Computed values

* rutile TiO₂ (P4₂/mnm), Ni substitutional on Ti, overall spin moment 0 μB when the defect charge is 0, 1 μB when it is -1: DD-r2SCAN + one-dimensional multiphonon theory with HSE06 coupling (remark: the same atoms are lower as another defect; the spin is unsure; a lower electronic state was found; depends on the cell's size; from an extrapolated curve; such values missed their lab check badly, and real capture can be far faster) electron-capture cross section of the 0 charge state at 300 K, direct multiphonon process 5.4e-24 cm²
* hydroxylated wurtzite ZnO(101̄0), with 3.0 terminal OH, 3.0 bridging OH and 3.0 H₂O per nm² of surface, Zn atom (in C2H5Zn; bonded to C, and to 2 O of the surface) of the adsorbed product of the step O-H* + ZnEt2 → O-ZnEt* + C2H6, adsorbed at an areal density of 0.75/nm²: HSE06 ΔSCF on r2SCAN+rVV10 geometries (remark: not checked against measurements; the product may have lower forms) Zn 2p3/2 binding-energy shift from the gas-phase ZnEt2 reference (Zn bonded to 2 C) -1.59 eV
* wurtzite AlN containing 25 at.% iron relative to total cations, cell and ions relaxed to zero stress, one Al₃₆Fe₁₂N₄₈ SQS cell, single ferroelectric domain: r2SCAN+rVV10 (remark: the gap is narrow, which makes responses unsure; an electronic state is unsure) frozen-ion piezoelectric constant e33 -0.70 C/m2, internal-strain contribution to the piezoelectric constant e33 2.07 C/m2, clamped-ion C33 437 GPa
* amorphous In-Ga-Zn-O (In:Ga:Zn = 2:1:3), O atom (bonded to 2 In and 2 Zn; 3.72 Å from the defect) at an O vacancy holding one H (charge -1; as H on metal; the missing O was bonded to 1 In and 3 Zn; nearest metals Zn at 2.0 Å, Zn at 2.2 Å, In at 2.2 Å, Zn at 2.4 Å and Zn at 3.2 Å): HSE06 on r2SCAN geometries (remark: such values missed their lab check; a learned potential made the glass; it may ionize in a larger cell; metals trap two of the electrons, and in HSE06 such forms are almost never as stable as charge +1) ¹⁷O quadrupolar coupling constant C_Q 2.21 MHz
* rock-salt MgO, Na substitutional on Mg complexed with a N substitutional on O, lowest-energy configuration for each charge state: DFT-HSE06 (remark: the supercell may bias an open shell's anisotropy; not checked against measurements) hydrostatic strain-induced shift in formation energy for charge state q = 0 at ΔV/V = -1.5% 130 meV, hydrostatic strain-induced shift in formation energy for charge state q = 0 at ΔV/V = +1.5% -129 meV, change in defect formation energy at -2% biaxial strain in the (001) plane, most favorable orientation, charge state 0 232 meV, change in defect formation energy at +2% biaxial strain in the (001) plane, most favorable orientation, charge state 0 -234 meV, ΔE_form (-1% strain, uniaxial stress ∥ [110], q = 0, most stable orientation) 23 meV, ΔE_form (+1% strain, uniaxial stress ∥ [110], q = 0, most stable orientation) -95 meV
* reaction I2* → 2 I* on Si-terminated MnP-type RhSi(011) (axes b < a < c) precovered with 8.8 Cl per nm², A = 1.58 nm²: rev-vdW-DF2 (remark: the saddle has no imaginary mode on a rigid slab) iodine–iodine distance in the transition structure (bond being broken) 3.05 Å, total net Bader charge of the adsorbed species in the TS geometry -0.05 e, ZPE correction to the forward barrier 0.00 eV
* polar orthorhombic (Pca21) HfO2 with S on 3.12% of the anion sites, stress-free, Hf32O62S2 cell: DFT-r2SCAN direction-averaged clamped-strain static permittivity 22.7, κ along the long axis a (static, fixed strain) 20.4, clamped static relative permittivity along b 24.2, κ along the polar axis c (static, fixed strain) 23.4
* (001) surface of monoclinic HfO₂, hydroxylated with 7.6 bridging OH per nm², reaction O-TaCl4* + H2O → O-TaCl3(OH)* + HCl (co-reactant's ligand exchange; following O-H* + TaCl5 → O-TaCl4* + HCl; the grafted Ta is bonded to two O of the surface), simulation cell of area 1.06 nm²: rev-vdW-DF2//r2SCAN+rVV10 (remark: not checked against measurements) reactant adsorption energy (negative if bound) -1.09 eV, reaction energy ΔE at the best site sampled, with reactants and products at infinite separation -0.25 eV
* Cu (Fm-3m), ordered alloy with Ir on 1 of 16 Cu sites, neutral Cu15Ir cell of symmetry Im-3m, in tension along [110], other stresses relaxed: DFT-r2SCAN [001] lateral strain at a longitudinal tensile strain of 1% -0.8 %, [001] lateral strain at a longitudinal tensile strain of 2.5% -2.1 %, [001] lateral strain at a longitudinal tensile strain of 5% -4.5 %, [001] lateral strain at a longitudinal tensile strain of 6.2% -5.8 %, [001] lateral strain at a longitudinal tensile strain of 7.5% -7.3 %, [001] lateral strain at a longitudinal tensile strain of 8.1% -8.0 %
* missing O atom near the interface of amorphous La₂O₃ with amorphous HfO₂, layer: amorphous La₂O₃, distance from interface 1: 3.5 Å, bonded atoms: 4 La: TASK (remark: one site in one model; shallow levels aren't counted; the defect moves or rebonds away from this site; includes a wider rearrangement of the stack; a charge that is stable in HSE06 wasn't tried in r2SCAN; a lower structure may be missing) stable charge state at the VBM of amorphous La₂O₃ 2 e, stable defect charge for the Fermi level at the bottom of the conduction band of amorphous La₂O₃ -2 e
* amorphous SiO₂ with 4.1 OH/nm², reaction O-H* + O-GeI3* → (O)2GeI2* + HI (later ligand exchange; following O-H* + GeI4 → O-GeI3* + HI; the grafted Ge is bonded to one O of the surface), surface supercell of 1.45 nm²: r2SCAN+rVV10 (remark: one patch of a glass that a learned potential made) bond distance of the new Ge-O bond in the product state 1.79 Å
* decomposition of surface-bound CH₃CH₂I to surface-bound CH₃CHI and H on Rh(111) with 5.0 coadsorbed I atoms per nm², A = 1.01 nm²: RPBE//rev-vdW-DF2 (remark: the reactant is unbound in this method, so this means little) transition-state energy relative to the adsorbed reactant 1.51 eV